First-principles data

formula	space group	system	theory	theoretical smallest direct gap [eV]
C4H12F4O2Se2Sn2	P-1	at 8 GPa	B1WC	4.616